First-principles data

Formula  Case  Theory  Remark  Initial-state part of the Al 2p shift (relative to the mean line inside the Al0.25Ga0.75N without the defect) [eV]
Al2O3 on Al0.25Ga0.75N(0001)  Al atom (bonded to 3 N at 1.88 to 1.91 Å; 1.9 Å from the defect's centre; 6.0 Å into the Al0.25Ga0.75N from the interface at the Ga face (0001) of Al0.25Ga0.75N) at an N vacancy (charge 0; spin moment 1 μB; 6.1 Å into the Al0.25Ga0.75N from the interface at the N face (000-1) of Al0.25Ga0.75N) in a stack  PBEsol ΔSCF on HSE06 geometries  atoms' shifts narrowly missed their lab check; one small model of the interface; the glass has partly ordered; the frozen core made Al's shifts 12% off in test molecules  0.66